Simulation summary

LuSb5TeO12 in P1, No. 1 | MACE-MPA-0+D3(BJ) (machine-learned potential) | highest zone-centre vibration of the computed cell 675.6 cm⁻¹ | energy of mixing from Sb6TeO12 and Lu6TeO12 in the R-3 structure 25.04 meV/atom